crystal, symmetry, case, theory, remark, result
tetragonal TiSc₄N₅(110), "I4/mmm, tetragonal", 8.8 Å thick film, DFT (PBEsol), -, D(E) averaged from about 0.2 eV below to about 0.2 eV above E_F 0.153 states/eV per atom
monoclinic Sn₂InAu₈(100), "C2/m, monoclinic", 14.7 Å thick film, DFT-LDA, -, calculated band gap 0.00 eV
majindeite (Mo₃Mg₂O₈), -, "hafnium-on-magnesium substitution (6-fold site), 1 of 4 replaced", DFT (PBEsol), doubtful: a label or description may not fit the structure that was computed, calculated largest eigenvalue gap in the neighborhood of the Fermi level 0.669 eV; calculated occupied-unoccupied gap 0.000 eV
triclinic TaBiO₄, "P1̄, triclinic", "ruthenium-on-tantalum substitution (site 1 of 2), 1 of 4 replaced", HSE06 hybrid DFT, -, lattice constant a 5.567 Å; unit-cell parameter b 7.668 Å; cell parameter along the c axis 7.732 Å; average nearest-neighbor distance at the 6-coordinate dopant site 1.938 Å; ΔV_atom/V_atom -2.003 %
rhombohedral Pt₃Te₂(101̄1), "R32, rhombohedral", 14.1 Å thick film, r2SCAN meta-GGA, -, WF 4.54 eV
tetragonal CoRh₅Mg₂B₂, "P4/mbm, tetragonal", "neutral boron on the rhodium site (14-fold site), 40-atom simulation cell", optPBE-vdW, -, D(E) averaged from about 0.4 eV below to about 0.4 eV above E_F 0.569 states/eV per atom; spin polarization near the Fermi level -31.56 %; net spin magnetic moment per cell 8.951 μ_B; maximum atom-resolved spin moment 1.987 μ_B
cubic Cu₃Cr₄YO₁₂, "Im3̄, cubic", "manganese-on-chromium substitution, 1 of 8 replaced", HSE06 hybrid DFT, doubtful, net spin magnetic moment per cell 13 μ_B; maximum atom-resolved spin moment 2.937 μ_B
cubic ZnCoY₂(110), "Fm3̄m, cubic", 7.2 Å thick film, r2SCAN meta-GGA, -, calculated band gap 0.00 eV
monoclinic InLa₈Mg₂(110), "C2/m, monoclinic", 10.4 Å thick film, DFT-LDA, -, D(E) averaged from about 0.2 eV below to about 0.2 eV above E_F 1.394 states/eV per atom
Al4PAs3, Pmn21, "Be substituting for Al (site 3 of 4), 1 in 16", r2SCAN+D3(BJ)-ATM, -, calculated largest eigenvalue gap in the neighborhood of the Fermi level 1.706 eV; calculated occupied-unoccupied gap 0.000 eV
trigonal B₄P₃As(112̄0), "P3m1, trigonal", 4.8 Å thick film, optPBE-vdW, -, EA 5.64 eV
monoclinic VMo₃Se₅Te₃, "Pm, monoclinic", -, rev-vdW-DF2, -, V/N 22.3 Å3/atom
monoclinic CuNi₃(010), "C2/m, monoclinic", 3.7 Å thick film, PBEsol+DMFT, -, long-time d-shell moment in the paramagnet (maximum over sites) 0.663 μ_B; max. instantaneous d moment 1.026 μ_B; quasi-particle mass in units of the bare band mass 3.951
SrMnNiAs2, I-4m2, "(100) surface, 4.0 Å film", r2SCAN meta-GGA, doubtful: it includes the strain energy of another functional's geometry, surface energy σ 0.77 J m⁻²
Cr₂TeO₆, -, "(001) slab, thickness of about 9 Å, with substitution of the outermost O by Se", PBEsol+DMFT, -, calculated band gap 0.00 eV
trigonal MnScGe, "P31m, trigonal", "neutral scandium-site vacancy, 27-atom simulation cell", HSE06 hybrid DFT, -, D(E) averaged from about 0.4 eV below to about 0.4 eV above E_F 0.415 states/eV per atom; spin polarization near the Fermi level -43.16 %; net spin magnetic moment per cell 36.76 μ_B; maximum atom-resolved spin moment 4.232 μ_B